Simulation summary

At the DFT-PBEsol level, AlBN2 [P3m1] (-3% biaxial strain in the (0001) plane, other dimensions held) shows a mean nearest-neighbour distance of 1.636 Å, a minimum distance from N to its nearest neighbors of 1.509 Å and a longest N–neighbour distance in the first coordination sphere of 1.876 Å.